Simulation summary

Compound	Symmetry	Method	Result
Ge4La3Pt2Zn2	Immm	r²SCAN	number of 3d electrons per zinc atom in filled states 9.9; occupied Zn 3d band centre relative to EF -7.69 eV; number of 4s electrons per germanium atom in filled states 1.4; occupied Ge 4s band centre relative to EF -8.83 eV; number of 4p electrons per germanium atom in filled states 3.2; occupied Ge 4p band centre relative to EF -2.88 eV
Ba6Ag2AuI3	C2/m	r2SCAN+rVV10	number of 5p electrons per barium atom in filled states 6.0; occupied Ba 5p band centre relative to EF -14.68 eV; number of 4d electrons per silver atom in filled states 9.9; occupied Ag 4d band centre relative to EF -5.24 eV; number of 5d electrons per gold atom in filled states 9.8; occupied Au 5d band centre relative to EF -4.88 eV
Gd2O5Pd2	P42/m	r²SCAN	number of 2p electrons per oxygen atom in filled states 4.9; VBM-referenced center of mass of the occupied O 2p partial DOS -3.51 eV
Bi4Pd3	C2/m	r²SCAN	number of 4d electrons per palladium atom in filled states 9.4; occupied Pd 4d band centre relative to EF -3.17 eV; number of 6s electrons per bismuth atom in filled states 1.9; occupied Bi 6s band centre relative to EF -11.02 eV; number of 6p electrons per bismuth atom in filled states 3.1; occupied Bi 6p band centre relative to EF -3.26 eV
YCr2Fe10	Immm	r²SCAN	number of 4d electrons per yttrium atom in filled states 2.4; occupied Y 4d band centre relative to EF -2.33 eV; number of 3d electrons per chromium atom in filled states 5.1; occupied Cr 3d band centre relative to EF -2.02 eV; number of 3d electrons per iron atom in filled states 6.7; occupied Fe 3d band centre relative to EF -2.48 eV
Ba2BiO4	P1	r²SCAN	number of 5p electrons per barium atom in filled states 5.9; VBM-referenced center of mass of the occupied Ba 5p partial DOS -12.43 eV; number of 6s electrons per bismuth atom in filled states 1.4; VBM-referenced center of mass of the occupied Bi 6s partial DOS -9.31 eV; number of 6p electrons per bismuth atom in filled states 1.2; VBM-referenced center of mass of the occupied Bi 6p partial DOS -4.93 eV
MnIr3Ga2	Cmmm	r²SCAN	number of 4p electrons per gallium atom in filled states 2.3; occupied Ga 4p band centre relative to EF -5.17 eV
Tl3CdNp2O9	P-3m1	r2SCAN+U	number of 6s electrons per thallium atom in filled states 1.7; occupied Tl 6s band centre relative to EF -2.74 eV; number of 6p electrons per thallium atom in filled states 0.5; occupied Tl 6p band centre relative to EF -2.82 eV; number of 4d electrons per cadmium atom in filled states 9.9; occupied Cd 4d band centre relative to EF -6.39 eV
Rb4Fe2S5	P-1	r2SCAN+rVV10	number of 4p electrons per rubidium atom in filled states 6.0; VBM-referenced center of mass of the occupied Rb 4p partial DOS -10.75 eV; number of 3d electrons per iron atom in filled states 6.2; VBM-referenced center of mass of the occupied Fe 3d partial DOS -3.68 eV; number of 3p electrons per sulfur atom in filled states 5.1; VBM-referenced center of mass of the occupied S 3p partial DOS -2.06 eV
Br5KRb2Sn	Cmc21	r2SCAN+rVV10	number of 5p electrons per tin atom in filled states 1.5; number of 4p electrons per bromine atom in filled states 5.6; VBM-referenced center of mass of the occupied Br 4p partial DOS -2.31 eV
I4InMnTl	P21/m	r2SCAN+U+rVV10	number of 6s electrons per thallium atom in filled states 2.0; VBM-referenced center of mass of the occupied Tl 6s partial DOS -4.33 eV; number of 6p electrons per thallium atom in filled states 1.0; number of 3d electrons per manganese atom in filled states 5.3; VBM-referenced center of mass of the occupied Mn 3d partial DOS -3.96 eV; number of 5s electrons per indium atom in filled states 2.0
GeIn3Sn2Te6	C2/m	r2SCAN+rVV10	number of 4s electrons per germanium atom in filled states 1.9; occupied Ge 4s band centre relative to EF -7.47 eV; number of 4p electrons per germanium atom in filled states 2.1; number of 5s electrons per tellurium atom in filled states 1.7; occupied Te 5s band centre relative to EF -11.53 eV; number of 5p electrons per tellurium atom in filled states 4.2
C3LaMn2	Cmcm	r²SCAN	number of 5d electrons per lanthanum atom in filled states 1.8; occupied La 5d band centre relative to EF -3.35 eV; number of 4f electrons per lanthanum atom in filled states 0.2; occupied La 4f band centre relative to EF -2.24 eV; number of 3d electrons per manganese atom in filled states 5.7; occupied Mn 3d band centre relative to EF -2.80 eV
Ce3LiO16P4	P1	r2SCAN+U	number of 2p electrons per oxygen atom in filled states 4.9; VBM-referenced center of mass of the occupied O 2p partial DOS -4.08 eV
CdNaSb	Pnma	r2SCAN+rVV10	number of 4d electrons per cadmium atom in filled states 10; VBM-referenced center of mass of the occupied Cd 4d partial DOS -9.24 eV; number of 5s electrons per antimony atom in filled states 1.8; VBM-referenced center of mass of the occupied Sb 5s partial DOS -9.31 eV; number of 5p electrons per antimony atom in filled states 4.6; VBM-referenced center of mass of the occupied Sb 5p partial DOS -2.30 eV
Cl4Cs3NpO2	C2/c	r2SCAN+U	number of 5p electrons per cesium atom in filled states 6.0; VBM-referenced center of mass of the occupied Cs 5p partial DOS -7.34 eV; number of 6d electrons per neptunium atom in filled states 1.6; VBM-referenced center of mass of the occupied Np 6d partial DOS -3.41 eV; number of 5f electrons per neptunium atom in filled states 3.9; VBM-referenced center of mass of the occupied Np 5f partial DOS -1.19 eV